a collision-limit estimate on PBE0-D3(BJ) predicts that the gas-phase reaction Ta(SiH3)Cl4 → TaCl4 + SiH3 (remark: not checked against measurements) has an upper bound on log10(k∞/s⁻¹) at 200 °C of -2.1 and an upper bound on log10(k∞/s⁻¹) at 300 °C of 1.4.

optB88-vdW//rev-vdW-DF2 predicts that the reaction Mo(N(CH3)2)4* → Mo(N(CH3)2)3* + N(CH3)2* on Si-terminated tetragonal MoSi2(112) precovered with 1.2 N(CH3)2 per nm² (1.65 nm² cell) (remark: this method puts whole depositions too far uphill) has a ΔE of reaction with adsorbates at infinite separation of -2.29 eV.

HSE06 predicts that Ge on Hf's site in HfSiO4 (I41/amd) (charge +1, spin 1/2, about C1 symmetry, nucleus: Ge with 6 O at 1.89 to 2.01 Å, part of the defect, 2.91 Å from the atom with the most spin) (remark: the isotropic part lacks core polarization) has a ⁷³Ge isotropic HF parameter a of -0.59 MHz and a ⁷³Ge axial hyperfine parameter b (defined by A∥ = a + 2b) of 0.04 MHz.

PBEsol on HSE06 geometries gives the Ga_C defect in diamond (C) (charge 0, spin 1/2, about C3v symmetry, nucleus: C with 4 C at 1.53 to 1.54 Å, 3.72 Å from the atom with the most spin, mean of 3 alike) an isotropic HFCC for ¹³C of 2.60 MHz, an anisotropic ¹³C HFC A_aniso (A∥ = A_iso + 2A_aniso) of 1.38 MHz and a site spin magnetisation (Voronoi-cell integration) of 0.009 electrons.